Calculated properties

r2SCAN+D4 predicts that C₇H₇FO₄ (P1̄) (remark: doubtful: it includes the strain energy of another functional's geometry) has a heat of formation of -0.65 eV per atom. r2SCAN meta-GGA gives Zr₃Ga₂ (P4/mbm) a heat of formation of -0.62 eV per atom. SevenNet-l3i5 (machine-learned potential) predicts that BaSrTi₂O₆ (Fm3̄m) has a heat of formation of -3.11 eV per atom. HSE06 hybrid DFT predicts that Zr₅AlC₂ (P6̄m2) (remark: doubtful: it includes the strain energy of another functional's geometry) has a heat of formation of -0.67 eV per atom. MS1 gives SnSiP2 (I-42d) a heat of formation of 0.10 eV per atom. BEEF-vdW predicts that Sr₂Zn₃Al₅ (P4̄m2) has a heat of formation of -0.24 eV per atom. HSE06 hybrid DFT predicts that MgPd₄O₈ (R3̄m) has a heat of formation of -0.53 eV per atom. PET-MAD-S 1.6 (machine-learned potential) gives MgCdSi₂As₄ (Ama2) a heat of formation of -0.21 eV per atom. DFT-LDA predicts that Sn₂HfGe₃Se₁₂ (P1) (remark: doubtful: it includes the strain energy of another functional's geometry) has a heat of formation of -0.28 eV per atom. r2SCAN meta-GGA gives Hf2ReCo3 (P63/mmc) (remark: doubtful: a missing or small moment may come from starting with too little spin, or none) a heat of formation of -0.28 eV per atom. rev-vdW-DF2 predicts that α-HgS has a heat of formation of -0.23 eV per atom. When HgS (P3221) is measured, the formation enthalpy is -58.2 kJ/mol (298 K, red form). DFT (PBEsol) predicts that K₂NaSnOF₅ (I4mm) has a heat of formation of -2.54 eV per atom. MACE-MPA-0 (machine-learned potential) predicts that Hf₂ZrNi₄As₄ (I4̄2m) has a heat of formation of -0.67 eV per atom. DFT (PBEsol) gives AgCu₈ (I4/mmm) a heat of formation of 0.04 eV per atom. DFT (PBEsol) gives PtRuNi₂Al₄ (Amm2) a heat of formation of -0.77 eV per atom. SOGGA predicts that Ni2AuAl4 (R-3m) (remark: doubtful: it includes the strain energy of another functional's geometry) has a heat of formation of -0.34 eV per atom. PET-OMat-S (machine-learned potential) predicts that Nb2Zr2Se7Te (Pm) (remark: doubtful: it includes the strain energy of another functional's geometry) has a heat of formation of -1.00 eV per atom. DFT (PBEsol) predicts that Sn2CdHgSe4 (P2/m) has a heat of formation of -0.33 eV per atom. LAK predicts that InB3N2P2 (Pmm2) (remark: doubtful: it includes the strain energy of another functional's geometry) has a heat of formation of -0.04 eV per atom. HSE06 hybrid DFT predicts that La₂Si₂O₇ (C2/m) has a heat of formation of -3.31 eV per atom. SevenNet-l3i5 (machine-learned potential) gives IrAl8 (I4/mmm) a heat of formation of -0.19 eV per atom. r2SCAN meta-GGA predicts that CrTi2NbN4 (R3m) has a heat of formation of -1.47 eV per atom. HSE06 hybrid DFT gives Hf2Cu2GaSiAs2 (P-4m2) a heat of formation of -0.60 eV per atom. r2SCAN meta-GGA predicts that C₇H₅As (Pc) (remark: doubtful: it includes the strain energy of another functional's geometry) has a heat of formation of 0.24 eV per atom. MACE-MPA-0 (machine-learned potential) gives La2TbAg (P4/mmm) a heat of formation of -0.11 eV per atom. AM05 gives In7P3As3Sb (Imm2) (remark: doubtful: it includes the strain energy of another functional's geometry) a heat of formation of -0.19 eV per atom. DFT (PBEsol) predicts that MgMn₂O₄ (R3m) (remark: not the ground state) has a heat of formation of -2.02 eV per atom. DFT (PBEsol) predicts that Sc₄RhAg₃ (P4/mmm) has a heat of formation of -0.47 eV per atom. BLYP predicts that LiHfIrSn (F4̄3m) has a heat of formation of -0.68 eV per atom. HSE06 hybrid DFT predicts that Sc₃RhPd₂Ga₃ (P6̄2m) (remark: doubtful: it includes the strain energy of another functional's geometry) has a heat of formation of -1.01 eV per atom. r2SCAN+D3(BJ) predicts that TaTiVZrS₈ (P2/m) has a heat of formation of -1.44 eV per atom. SevenNet-0 (machine-learned potential) predicts that Rh₂CuGe (Fm3̄m) has a heat of formation of -0.37 eV per atom.